formula & symmetry & theory & remark & E$_f$ [eV per atom] \\
\hline
ordered SnS$_{1.5}$Te$_{0.5}$ & Pm, No. 6 & DFT (r2SCAN) & doubtful: it includes the strain energy of another functional's geometry & -0.36 \\